Computed values

| Formula | Case | Functional | Remark | C_Q(¹⁷O) [MHz] | η (EFG) |
|---|---|---|---|---|---|
| amorphous InGaZnO4 | O atom (bonded to 1 In and 2 Ga; to 1 In, 1 Ga and 1 Zn without the defect; 2.26 Å from the defect) at interstitial H (charge -1; as a hydroxyl; nearest metals Zn at 2.5 Å, Ga at 2.7 Å, Zn at 2.7 Å, In at 2.8 Å and Zn at 2.8 Å) | r²SCAN | such values missed their lab check; a learned potential made the glass; metals trap two of the electrons, and in HSE06 such forms are almost never as stable as charge +1; includes a lasting rearrangement of the glass | 3.73 | 0.60 |